Calculated properties

We ran r2SCAN on Pd2V5Nb5 (space group Pmmm, no. 47) (periodic 1/1 multilayer) and found that its reflectivity R(λ = 589 nm) is 63.53 %, its index of refraction at 193 nm is 0.936 and its extinction coefficient at 193 nm is 2.610. When AgAu2InBi2 (space group P-4m2) is calculated with PBEsol+D3, the reflectivity R(λ = 589 nm) is 71.75 %, the index of refraction at 589 nm is 1.783, the extinction coefficient at 589 nm is 4.183, the index of refraction at 193 nm is 0.929 and the extinction coefficient at 193 nm is 1.900. When BaSrAu2As2 (space group P-3m1) (1 + 1 superlattice) is calculated with AM05, the reflectivity R(λ = 589 nm) is 48.74 %, the index of refraction at 589 nm is 3.947, the extinction coefficient at 589 nm is 2.516, the index of refraction at 193 nm is 1.631 and the extinction coefficient at 193 nm is 1.621. We ran r2SCAN on SnGaHf4 (space group P4/mcc, no. 124) (periodic 1/1 multilayer) and found that its reflectivity R(λ = 589 nm) is 41.68 %, its index of refraction at 589 nm is 3.293 and its extinction coefficient at 193 nm is 2.478. We ran HSE06+BSE on InKO2 (space group P63/mmc, no. 194) and found that its reflectivity R(λ = 589 nm) is 11.78 % and its index of refraction at 589 nm is 2.045. We ran PBEsol on Ag4CaBa (space group Pmmm, no. 47) (periodic 1/1 multilayer) and found that its reflectivity R(λ = 589 nm) is 64.39 %, its index of refraction at 589 nm is 1.512, its extinction coefficient at 589 nm is 3.267, its index of refraction at 193 nm is 0.939 and its extinction coefficient at 193 nm is 1.333. We ran mBEEF on PtPdNi2Si2 (space group P4mm, no. 99) (periodic 1/1 multilayer) and found that its reflectivity R(λ = 589 nm) is 51.10 %, its index of refraction at 589 nm is 3.167, its extinction coefficient at 589 nm is 2.923, its index of refraction at 193 nm is 1.920 and its extinction coefficient at 193 nm is 1.911. We ran TASK on PdV2 (space group P4/nmm, no. 129) and found that its reflectivity R(λ = 589 nm) is 62.74 %, its index of refraction at 589 nm is 3.676, its extinction coefficient at 589 nm is 4.194, its index of refraction at 193 nm is 0.973 and its extinction coefficient at 193 nm is 2.389. When SnAg5 (space group Cmmm, no. 65) is calculated with LAK, the reflectivity R(λ = 589 nm) is 74.45 %, the index of refraction at 589 nm is 1.483, the extinction coefficient at 589 nm is 4.130, the index of refraction at 193 nm is 0.860 and the extinction coefficient at 193 nm is 1.361. When Pt4La (space group I4/mmm, no. 139) is calculated with r2SCAN, the reflectivity R(λ = 589 nm) is 56.93 %, the index of refraction at 589 nm is 3.523, the extinction coefficient at 589 nm is 3.501, the index of refraction at 193 nm is 1.367 and the extinction coefficient at 193 nm is 2.111. We ran PBEsol on YbPdPtPb (space group P4/mmm) (3 + 3 superlattice) and found that its reflectivity R(λ = 589 nm) is 66.92 %, its index of refraction at 589 nm is 1.931, its extinction coefficient at 589 nm is 3.841, its index of refraction at 193 nm is 1.270 and its extinction coefficient at 193 nm is 1.795. When InScK2O4 (space group P-6m2, no. 187) (periodic 2/2 multilayer) is calculated with HSE06+BSE, the reflectivity R(λ = 589 nm) is 10.72 % and the index of refraction at 589 nm is 1.974.